DFT results

When the point defect N_{O} in yttrium molybdenum oxide (Y2Mo3O12) [P-421m] (4e Wyckoff site, (x, y, z) = (0.37, 0.87, 0.69)) is calculated with r2SCAN with HSE06 band edges, the zero phonon line (electron capture at charge 0) is 2.62 eV, the relaxation energy (electron capture at charge 0) is 0.91 eV, the mean phonon energy (electron capture at charge 0) is 71 meV, the lower bound on the Huang Rhys factor (electron capture at charge 0) is 12.8, the classical barrier to nonradiative capture (electron capture at charge 0) is 0.80 eV and the emission peak if radiative (electron capture at charge 0) is 1.71 eV.
We ran r2SCAN+rVV10 with HSE06 band edges on Nb vacancy in NbS4 [C2/c] (remark: further charges may be stable; From another starting structure this defect rearranged the whole cell, so a lower form exists, its energies are upper limits, and its levels may be wrong) and found that its zero phonon line (electron capture at charge 0) is 0.84 eV, its relaxation energy (electron capture at charge 0) is 0.50 eV, its mean phonon energy (electron capture at charge 0) is 18 meV, its lower bound on the Huang Rhys factor (electron capture at charge 0) is 27.0 and its classical barrier to nonradiative capture (electron capture at charge 0) is 0.06 eV.
We ran r2SCAN+rVV10 with HSE06 band edges on the point defect Li_{Sr} in rock-salt SSr and found that its zero phonon line (electron capture at charge 0) is 2.81 eV, its relaxation energy (electron capture at charge 0) is 0.55 eV, its mean phonon energy (electron capture at charge 0) is 26 meV, its lower bound on the Huang Rhys factor (electron capture at charge 0) is 21.3, its classical barrier to nonradiative capture (electron capture at charge 0) is 2.32 eV and its emission peak if radiative (electron capture at charge 0) is 2.26 eV.
When the point defect V_{N} in ordered Sc0.25Ga0.75N [Cm] (on the 2a site, fractional coordinates 0.06, 0, 0.71) is calculated with DD-RSH-CAM (remark: further charges may be stable), the zero phonon line (electron capture at charge +2) is 2.50 eV, the relaxation energy (electron capture at charge +2) is 0.85 eV, the mean phonon energy (electron capture at charge +2) is 43 meV, the lower bound on the Huang Rhys factor (electron capture at charge +2) is 19.8, the classical barrier to nonradiative capture (electron capture at charge +2) is 0.80 eV and the emission peak if radiative (electron capture at charge +2) is 1.65 eV.
When the point defect C_{O} in O6Sc2Te [P42/mnm] (4f site at (0.29, 0.29, 0)) is calculated with r2SCAN with HSE06 band edges (remark: further charges may be stable), the zero phonon line (hole capture at charge +3) is 2.32 eV and the relaxation energy (hole capture at charge +3) is 1.65 eV.
We ran r2SCAN+rVV10 with HSE06 band edges on the point defect In_{Cd} in stannite-type CdCu2SiTe4 and found that its zero phonon line (hole capture at charge 0) is 1.14 eV, its relaxation energy (hole capture at charge 0) is 0.22 eV, its mean phonon energy (hole capture at charge 0) is 20 meV, its lower bound on the Huang Rhys factor (hole capture at charge 0) is 11.0, its classical barrier to nonradiative capture (hole capture at charge 0) is 0.95 eV and its emission peak if radiative (hole capture at charge 0) is 0.92 eV.
We ran r2SCAN+rVV10 with HSE06 band edges on Tm at the K position in K₃NbSe₄ [Pnma] (Wyckoff 8d, x = 0.06, y = 0.55, z = 0.29) (remark: further charges may be stable) and found that its zero phonon line (electron capture at charge +2) is 1.56 eV, its relaxation energy (electron capture at charge +2) is 0.52 eV, its mean phonon energy (electron capture at charge +2) is 11 meV, its lower bound on the Huang Rhys factor (electron capture at charge +2) is 47.4, its classical barrier to nonradiative capture (electron capture at charge +2) is 0.52 eV and its emission peak if radiative (electron capture at charge +2) is 1.04 eV.
When the point defect Co_{i} in wurtzite AlN is calculated with r2SCAN with HSE06 band edges (remark: further charges may be stable), the zero phonon line (hole capture at charge 0) is 4.16 eV, the relaxation energy (hole capture at charge 0) is 1.30 eV, the mean phonon energy (hole capture at charge 0) is 59 meV, the lower bound on the Huang Rhys factor (hole capture at charge 0) is 22.1, the classical barrier to nonradiative capture (hole capture at charge 0) is 1.58 eV and the emission peak if radiative (hole capture at charge 0) is 2.86 eV.